{"compound": "K2EuSi4O10F", "space_group": "P21/m", "method": "r²SCAN", "electron effective mass for density of states calculations [mₑ]": 16, "300 K effective density of conduction-band states NC [cm^-3]": 1.5e+21, "E(next same-spin CB) − E(lowest CB) [eV]": 0.00, "energy of the opposite-spin conduction band minimum above the CBM [eV]": 3.72, "density of states effective mass of holes [mₑ]": 14, "300 K effective density of valence-band states NV [cm^-3]": 1.3e+21}
{"compound": "Ba2AgTeO6", "space_group": "I4/m", "method": "r²SCAN", "electron effective mass for density of states calculations [mₑ]": 5.9, "300 K effective density of conduction-band states NC [cm^-3]": 3.6e+20, "E(next same-spin CB) − E(lowest CB) [eV]": 2.86, "hole effective mass [mₑ]": 3.3, "density of states effective mass of holes [mₑ]": 6.9, "300 K effective density of valence-band states NV [cm^-3]": 4.5e+20}
{"compound": "SrCaTi2O6", "space_group": "Cmcm", "method": "r²SCAN", "electron effective mass for density of states calculations [mₑ]": 1.9, "300 K effective density of conduction-band states NC [cm^-3]": 6.5e+19, "spacing of the two lowest CBs [eV]": 0.00, "hole effective mass [mₑ]": 1.9, "density of states effective mass of holes [mₑ]": 3.9, "300 K effective density of valence-band states NV [cm^-3]": 1.9e+20}
{"compound": "PaOTeBr", "space_group": "R3m", "method": "r2SCAN+rVV10", "electron effective mass for density of states calculations [mₑ]": 11, "300 K effective density of conduction-band states NC [cm^-3]": 8.8e+20, "spacing of the two lowest CBs [eV]": 0.37, "hole effective mass [mₑ]": 1.4, "density of states effective mass of holes [mₑ]": 3.0, "300 K effective density of valence-band states NV [cm^-3]": 1.3e+20}
{"compound": "rubidium rhodizonate (RbC3O3)", "space_group": "C2/m", "method": "r²SCAN", "electron effective mass for density of states calculations [mₑ]": 2.2, "300 K effective density of conduction-band states NC [cm^-3]": 8.1e+19, "spacing of the two lowest CBs [eV]": 0.37, "hole effective mass [mₑ]": 6.4, "density of states effective mass of holes [mₑ]": 14, "300 K effective density of valence-band states NV [cm^-3]": 1.3e+21}
{"compound": "C8H6BrIN2O3", "space_group": "P-1", "method": "r2SCAN+rVV10", "electron effective mass for density of states calculations [mₑ]": 4.1, "300 K effective density of conduction-band states NC [cm^-3]": 2.1e+20, "spacing of the two lowest CBs [eV]": 0.08, "hole effective mass [mₑ]": 4.9, "density of states effective mass of holes [mₑ]": 3.4, "300 K effective density of valence-band states NV [cm^-3]": 1.6e+20}
{"compound": "manganese(II) hexacyanoruthenate(II) (Mn2Ru(CN)6)", "space_group": "P-31m", "method": "r²SCAN", "electron effective mass for density of states calculations [mₑ]": 2.5, "300 K effective density of conduction-band states NC [cm^-3]": 1e+20, "E(next same-spin CB) − E(lowest CB) [eV]": 0.17, "hole effective mass [mₑ]": 2.2, "density of states effective mass of holes [mₑ]": 5.8, "300 K effective density of valence-band states NV [cm^-3]": 3.5e+20}
{"compound": "Sr3UN4", "space_group": "P2/c", "method": "r²SCAN", "electron effective mass for density of states calculations [mₑ]": 6.8, "300 K effective density of conduction-band states NC [cm^-3]": 4.5e+20, "spacing of the two lowest CBs [eV]": 0.11, "hole effective mass [mₑ]": 1.9, "density of states effective mass of holes [mₑ]": 4.4, "300 K effective density of valence-band states NV [cm^-3]": 2.3e+20}